Formula  Symmetry  Case  Method  Remark  Result
Ba2GeTe3  P-3m1  -  DFT-PBEsol  -  harmonic mean of the directional hole effective masses 1.018 m₀; GH 20.39 GPa; Young's modulus (Voigt–Reuss–Hill average) 51.81 GPa; C11 61.45 GPa; C12 17.07 GPa
SiF4  C2/c  -  rev-vdW-DF2  doubtful  harmonic mean of the directional hole effective masses 7.137 m₀
SnBr2  Pnma  -  r2SCAN+rVV10  doubtful  harmonic mean of the directional hole effective masses 0.826 m₀
Ga2Al2AsSb3  C2  -  DFT-r2SCAN  -  harmonic mean of the directional hole effective masses 0.157 m₀; GH 35.93 GPa; Young's modulus (Voigt–Reuss–Hill average) 89.55 GPa; ν_VRH 0.246; empirical Vickers hardness estimate 5.426 GPa
ordered CuScSe1.75S0.25  Imm2  -  WC  -  harmonic mean of the directional hole effective masses 1.151 m₀
Pb3O4  P42/mbc  -2.4% uniaxial strain along [110]  DFT-r2SCAN  -  harmonic mean of the directional hole effective masses 1.079 m₀; energy difference ΔE with respect to the unstrained lattice 2.645 meV atom⁻¹; longitudinal stress in uniaxial tension (+) or compression (−) -1.685 GPa
B7NP6  I-4m2  -  DFT-r2SCAN  -  harmonic mean of the directional hole effective masses 0.303 m₀
CdMg2I6  C2/m  -  r2SCAN+D3(BJ)  doubtful  harmonic mean of the directional hole effective masses 0.758 m₀
LaCu2BiO2S2  Cmm2  -  DFT-r2SCAN  doubtful  harmonic mean of the directional hole effective masses 1.578 m₀
Li6H2ClF3  Cm  -  DFT-PBEsol  doubtful  harmonic mean of the directional hole effective masses 1.614 m₀
HfSrBaS4  Cmmm  -  DFT (LDA)  doubtful  harmonic mean of the directional hole effective masses 0.810 m₀
CoMgC4N4Se4  I-4  -  DFT-PBEsol  doubtful  harmonic mean of the directional hole effective masses 2.455 m₀
C6H2Cl2O4  P21/c  under biaxial strain of +1% in the (001) plane  rVV10  doubtful: the cell isn't fully relaxed  harmonic mean of the directional hole effective masses 2.835 m₀; energy difference ΔE with respect to the unstrained lattice 0.256 meV atom⁻¹; average in-plane stress (σxx + σyy)/2 (tensile > 0) 0.323 GPa
BiAgCs2Br6  Fm-3m  under biaxial strain of +1.2% in the (001) plane  SCAN  -  harmonic mean of the directional hole effective masses 0.350 m₀; energy difference ΔE with respect to the unstrained lattice 1.303 meV atom⁻¹; average in-plane stress (σxx + σyy)/2 (tensile > 0) 0.537 GPa
Sn3ZnO4  P4mm  -  r2SCAN+rVV10  -  harmonic mean of the directional hole effective masses 1.200 m₀
Ba2SiO4  P21/m  -  r2SCAN-L  doubtful  harmonic mean of the directional hole effective masses 4.803 m₀